We ran MS1 on a neutral vacancy on the palladium sublattice (site 4 of 4) in In2 Pd9 Sb1 in P4/mmm (calculated in a cell of 24 atoms) and found that its DOS near EF (about ±0.4 eV) is 0.560 states/eV per atom. When cadmium incorporated on the zinc sublattice (site 3 of 3) in Sn1 Ti2 Zn5 in Pbam (on 1 of 20 sublattice sites) is calculated with LDA (remark: doubtful: it includes the strain energy of another functional's geometry), the substitution energy E_sub is 0.4 eV. When the (0001) face of Co3 Rh1 in P6_3/mmc (thickness t = 6.1 Å) is calculated with HSE, the theoretical electronic band gap is 0.0 eV. We ran HSE12 on an atomically thin sheet of Ca1 I3 Tl1 and found that its theoretical max. energy gap near EF is 4.421 eV and its theoretical energy separation between the highest filled and lowest empty states is 4.421 eV. When a neutral vacancy on the oxygen sublattice (site 4 of 4) in potassium dichromate(VI) in C2/c (44-atom supercell, referenced to the pure elements) is calculated with r²SCAN+rVV10 (remark: doubtful: it includes the strain energy of another functional's geometry), the E_form is 3.2 eV. We ran OFR2 on As1 P1 Pd10 Pt2 in I4/mmm (remark: doubtful: it includes the strain energy of another functional's geometry) and found that its ΔHf is -0.2 eV per atom. When the (10-10) face of Al3 Au2 Cu1 Hf3 in P-62m (thickness t = 5.8 Å) is calculated with HSE, the DOS near EF (about ±0.2 eV) is 0.671 states/eV per atom. When gallium incorporated on the germanium sublattice (5-fold site) in Ca1 Ge3 Zn4 in P4/mmm (on 1 of 12 sublattice sites) is calculated with r²SCAN+SOC, the substitution energy E_sub is -0.3 eV. We ran LDA on neutral interstitial zinc in S1 Se3 Zn4 in P-43m (32-atom supercell, referenced to the pure elements) (remark: doubtful: it includes the strain energy of another functional's geometry) and found that its E_form is 3.1 eV. We ran vdW-DF-C09 on the (100) face of Ir1 Mn1 P2 Sr1 in I-4m2 (thickness t = 7.9 Å) and found that its work function φ is 3.7 eV. We ran r²SCAN on the (010) face of Fe1 Pt2 Zr5 in Pbam (thickness t = 10.3 Å) and found that its avg. NN distance rNN is 2.550 Å, its extent of the slab's atomic coordinates along the surface normal is 8.936 Å and its minimum distance between any two atoms is 2.318 Å. When the (010) surface of Ir3B2 in Fdd2 (9.0 Å film) is calculated with r²SCAN, the γ_surf is 2.8 J/m2. We ran r²SCAN on a neutral vacancy on the indium sublattice (next to 2 Hg and 4 Te) in Hg1 In4 Te3 in P2/c (32-atom supercell, referenced to the pure elements) and found that its E_form is 0.4 eV. We ran HSE on a neutral vacancy on the arsenic sublattice in As1 Mn1 O1 Zn1 in P4/nmm (calculated in a cell of 32 atoms) and found that its DOS near EF (about ±0.4 eV) is 0.147 states/eV per atom, its spin polarization ratio near the Fermi energy is 39.71 % and its max. atomic spin moment ms is 4.302 μ_B. We ran WC on rutile-type tungsten(IV) oxide and found that its DOS near EF (about ±0.4 eV) is 0.277 states/eV per atom. When Ir1 La1 Rh1 Sb2 in P4/nmm is calculated with HLE17, the DOS near EF (about ±0.2 eV) is 1.011 states/eV per atom.